Calculated properties

am-Ga₂O₃, 12 O atoms (those within 4 Å of the defect) at an O vacancy (charge +2; the missing O was bonded to 4 Ga; nearest metals Ga at 2.0 Å, Ga at 2.1 Å, Ga at 2.5 Å, Ga at 2.7 Å and Ga at 3.1 Å)
functional: DFT-r2SCAN
remark: not checked against measurements; a learned potential made the glass; without the cell's charged background, about 0.2 eV higher per unit of positive charge
initial-state contribution to the mean oxygen 1s binding-energy shift from the same atoms in the absence of the defect: 0.22 eV

amorphous phase of In-Ga-Zn-O with 2:3:1 cation stoichiometry, 19 non-hydroxyl O atoms (those within 4 Å of the defect) at an O vacancy holding two H (charge +2; as one H on metal and a hydroxyl; the missing O was bonded to 1 In and 2 Ga; nearest metals Ga at 1.9 Å, In at 1.9 Å, Ga at 3.1 Å, Ga at 3.2 Å and Ga at 3.6 Å)
functional: DFT-r2SCAN
remark: not checked against measurements; a learned potential made the glass; includes a lasting rearrangement of the glass; without the cell's charged background, about 0.2 eV higher per unit of positive charge
initial-state contribution to the mean oxygen 1s binding-energy shift from the same atoms in the absence of the defect: 0.02 eV